DFT results

* In₈PAs₆Sb in Fmm2, neutral phosphorus-on-indium antisite (PIn) (next to 4 As), 32-atom cell: GGA-PBEsol (remark: doubtful) net magnetic moment of the simulation cell (spin only) 0.305 Bohr magnetons, largest atomic spin magnetic moment 0.033 Bohr magnetons
* Ba₂RuFeO₆ in Fm-3m, sulfur substitutional on oxygen (SO), 1 in 24: HSE (remark: not the ground state; doubtful: the cells may be in different spin or electronic states, so their differences needn't come from the stated change) net magnetic moment of the simulation cell (spin only) 26 Bohr magnetons
* TiVSn₂Se₈ in P1, arsenic substitutional on selenium (As_Se) (site 6 of 8), 1 in 16: HISS net magnetic moment of the simulation cell (spin only) 3.202 Bohr magnetons, largest atomic spin magnetic moment 1.914 Bohr magnetons
* CaIrO3-type MgSiO₃, chromium substitutional on silicon (CrSi), 8.33% Cr: r²SCAN net magnetic moment of the simulation cell (spin only) 2 Bohr magnetons, largest atomic spin magnetic moment 1.826 Bohr magnetons
* monoclinic NiWO₄, palladium substitutional on nickel (PdNi), 25% Pd: optB88-vdW (remark: not the ground state) net magnetic moment of the simulation cell (spin only) 3.999 Bohr magnetons, largest atomic spin magnetic moment 1.536 Bohr magnetons
* Hf₃GeO₈ in P2/m, neutral hafnium vacancy (VHf) (site 2 of 2), 24-atom cell: r²SCAN+rVV10 net magnetic moment of the simulation cell (spin only) 4 Bohr magnetons, largest atomic spin magnetic moment 0.726 Bohr magnetons
* RbSbS₂ in P-1, arsenic substitutional on sulfur (AsS) (site 3 of 4), 1 in 16: TASK net magnetic moment of the simulation cell (spin only) 1 Bohr magnetons, largest atomic spin magnetic moment 0.405 Bohr magnetons
* Li₂VGeO₅ in P4/nmm, magnesium substitutional on lithium (Mg_Li), 12.5% Mg: r²SCAN net magnetic moment of the simulation cell (spin only) 5 Bohr magnetons, largest atomic spin magnetic moment 1.091 Bohr magnetons
* Cs₂InCl₅ in P4/mmm, tellurium substitutional on chlorine (TeCl) (6-fold site), 1 in 20: r²SCAN+D3(BJ) (remark: doubtful) net magnetic moment of the simulation cell (spin only) 1 Bohr magnetons, largest atomic spin magnetic moment 0.543 Bohr magnetons
* In3AlP4 in I-42m, neutral In vacancy (site 2 of 2), 32-atom cell: HSE (remark: doubtful) net magnetic moment of the simulation cell (spin only) 0.500 Bohr magnetons, largest atomic spin magnetic moment 0.061 Bohr magnetons
* Sn₄GeS₅Se₅, neutral sulfur vacancy (VS) (site 1 of 5) in a sheet, 30-atom cell: r²SCAN (remark: doubtful: the moment doesn't fit the electron count, so bands are partly filled on this k-mesh) net magnetic moment of the simulation cell (spin only) 0.667 Bohr magnetons, largest atomic spin magnetic moment 0.113 Bohr magnetons
* ScAgH₄Cr₂O₁₀ in P-1, neutral interstitial hydrogen (Hᵢ), 36-atom cell: AM05 net magnetic moment of the simulation cell (spin only) 1 Bohr magnetons
* Bi₂S₃ in P-1, titanium substitutional on bismuth (TiBi) (site 2 of 3), 1 in 12: r²SCAN net magnetic moment of the simulation cell (spin only) 1 Bohr magnetons, largest atomic spin magnetic moment 0.858 Bohr magnetons
* monoclinic ZnWO₄, gallium substitutional on tungsten (GaW), 12.5% Ga: r²SCAN net magnetic moment of the simulation cell (spin only) 3 Bohr magnetons, largest atomic spin magnetic moment 0.809 Bohr magnetons
* BaNi₄O₈ in R-3m, beryllium substitutional on oxygen (BeO) (site 1 of 2), 1 in 16: HSE net magnetic moment of the simulation cell (spin only) 6.676 Bohr magnetons, largest atomic spin magnetic moment 1.715 Bohr magnetons
* wurtz-stannite MgCu₂SiS₄, titanium substitutional on copper (TiCu), 1 in 8: r²SCAN+rVV10 net magnetic moment of the simulation cell (spin only) 3 Bohr magnetons, largest atomic spin magnetic moment 1.726 Bohr magnetons
* BaCo₃NiO₈ in R-3m, iridium substitutional on nickel (IrNi), 1 in 4: vdW-DF-C09 net magnetic moment of the simulation cell (spin only) 4.998 Bohr magnetons, largest atomic spin magnetic moment 0.567 Bohr magnetons
* MgLa2SiO6 in R-3, Ga substituting for Si, 1 in 4: r²SCAN net magnetic moment of the simulation cell (spin only) 0.999 Bohr magnetons, largest atomic spin magnetic moment 0.049 Bohr magnetons
* La2CoPtO6 in P21/c, In substituting for Co, 1 in 4: r²SCAN net magnetic moment of the simulation cell (spin only) 8 Bohr magnetons, largest atomic spin magnetic moment 2.557 Bohr magnetons
* 4H-ZnS in P63mc, Cr substituting for Zn (site 1 of 2), 1 in 16: r²SCAN+rVV10 net magnetic moment of the simulation cell (spin only) 4 Bohr magnetons, largest atomic spin magnetic moment 3.456 Bohr magnetons
* Ga₃Al₃P₄As₂ in P3m1, neutral gallium vacancy (VGa) (site 1 of 3), 48-atom cell: r²SCAN (remark: doubtful: the moment doesn't fit the electron count, so bands are partly filled on this k-mesh) net magnetic moment of the simulation cell (spin only) 1.222 Bohr magnetons, largest atomic spin magnetic moment 0.385 Bohr magnetons
* Cd3HgSe4 in Pm, P substituting for Se (site 3 of 4), 6.25% P: HSE (remark: doubtful) net magnetic moment of the simulation cell (spin only) 0.250 Bohr magnetons, largest atomic spin magnetic moment 0.062 Bohr magnetons
* Bi₂Si₃O₉ in P6₃/m, gold substitutional on silicon (AuSi), 1 in 6: LDA net magnetic moment of the simulation cell (spin only) 1 Bohr magnetons, largest atomic spin magnetic moment 0.259 Bohr magnetons
* SrAgTeF in P4/nmm, antimony substitutional on tellurium (SbTe), 1 in 8: RS-DDH (remark: doubtful) net magnetic moment of the simulation cell (spin only) 1 Bohr magnetons
* Ba2V3O9 in P21, W substituting for V (site 2 of 3), 1 in 6: SCAN+rVV10 net magnetic moment of the simulation cell (spin only) 3 Bohr magnetons, largest atomic spin magnetic moment 1.447 Bohr magnetons
* InGa3Al4P8 in R3m, neutral P vacancy (site 8 of 8), 48-atom cell: r²SCAN+rVV10 (remark: doubtful) net magnetic moment of the simulation cell (spin only) 1 Bohr magnetons
* Zr₂Ir₂CoNiAl₂ in P-4m2, silver substitutional on nickel (AgNi), 1 in 4: GGA-PBEsol (remark: doubtful) net magnetic moment of the simulation cell (spin only) 4.705 Bohr magnetons
* Sc₄Co₃Ga in P4/mmm, zinc substitutional on gallium (ZnGa), 1 in 4: r²SCAN (remark: doubtful) net magnetic moment of the simulation cell (spin only) 4.837 Bohr magnetons
* Al₄PAsSb₂ in P3m1, neutral aluminum vacancy (VAl) (next to 3 P and 1 Sb), 32-atom cell: PBEsol+SOC (remark: doubtful: the moment doesn't fit the electron count, so bands are partly filled on this k-mesh) net magnetic moment of the simulation cell (spin only) 1.132 Bohr magnetons, largest atomic spin magnetic moment 0.200 Bohr magnetons, magnitude of the largest atomic orbital magnetic moment 0.002 Bohr magnetons
* Cs₂Sr₂PAs in P4mm, neutral cesium vacancy (VCs) (next to 1 P), 24-atom cell: r²SCAN net magnetic moment of the simulation cell (spin only) 0.924 Bohr magnetons, largest atomic spin magnetic moment 0.123 Bohr magnetons
* wurtz-kesterite Li₂CoSnS₄, antimony substitutional on cobalt (SbCo), 1 in 4: r²SCAN+rVV10 net magnetic moment of the simulation cell (spin only) 8 Bohr magnetons, largest atomic spin magnetic moment 2.440 Bohr magnetons
* InGaPAs in R3m, neutral gallium vacancy (VGa) (site 4 of 4), 48-atom cell: r²SCAN (remark: doubtful: the moment doesn't fit the electron count, so bands are partly filled on this k-mesh) net magnetic moment of the simulation cell (spin only) 1.219 Bohr magnetons, largest atomic spin magnetic moment 0.408 Bohr magnetons